When monoclinic VSn₂TaTe₈ (space group P2/m) is calculated with v2-sregTM, the density of electronic states g(E) within roughly 0.4 eV on either side of the Fermi level is 0.530 states/eV per atom, the DOS spin polarization near EF is 20.37 % and the maximum atom-resolved spin moment is 1.533 μB.
When a neutral Ta-on-Nb antisite (next to 8 Nb) in TaNb2 (space group Cmmm) (24-atom cell) is calculated with r²SCAN, the density of electronic states g(E) within roughly 0.4 eV on either side of the Fermi level is 1.336 states/eV per atom.
We ran GGA-PBEsol on monoclinic Ga₃Al₂N₂P₃ (010) (space group Cm) (d_slab = 7.1 Å) and found that its surface energy γ is 0.9 J/m2.
When the (010) surface of BaHfSe3 (space group Cmcm) (10.7 Å film) is calculated with r²SCAN, the electron affinity χ is 3.8 eV.
When Mo substituting for Cu in CuBC4N4 (space group P-43m) (1 in 4) is calculated with HLE17, the net spin magnetic moment per cell is 0.982 μB and the maximum atom-resolved spin moment is 0.394 μB.
We ran N12 on rhombohedral RhCo₅Ni (11-20) (space group R3m) (d_slab = 6.3 Å) and found that its calculated energy gap is 0.0 eV.
When monoclinic BaN₃Br (space group P2₁/m) is calculated with MACE-MPA-0 (machine-learned potential), the compression modulus is 39 GPa.
When neutral H in an interstitial position in tetragonal Mg₂Rh₅NiB₂ (space group P4/mbm) (40-atom simulation cell, with respect to the elemental phases) is calculated with r²SCAN, the formation energy E_f is -0.1 eV.
We ran HSE on neutral Si on the Ge site (site 6 of 7) in trigonal ordered Sn₀.₅Ge₀.₄₃₇₅Si₀.₀₆₂₅ (space group P3m1) (48 atoms/cell) (remark: doubtful) and found that its density of electronic states g(E) within roughly 0.4 eV on either side of the Fermi level is 0.083 states/eV per atom.
When a neutral P vacancy in trigonal Ga₃BN₃P (space group P3m1) (32 atoms/cell) is calculated with GGA-PBEsol (remark: doubtful: the moment doesn't fit the electron count, so bands are partly filled on this k-mesh), the net spin magnetic moment per cell is 0.685 μB and the maximum atom-resolved spin moment is 0.080 μB.
We ran optB88-vdW on monoclinic barium carbide (010) (space group C2/c) (d_slab = 9.4 Å) (remark: doubtful: it includes the strain energy of another functional's geometry) and found that its surface energy γ is 0.8 J/m2.
We ran HSE on a neutral In vacancy in tetragonal InAl₂BN₄ (space group P-42m) (32 atoms/cell) and found that its avg. 1NN radial relaxation around the defect (+ outward, − inward) is -0.009 angstrom and its largest host-atom relaxation distance is 0.094 angstrom.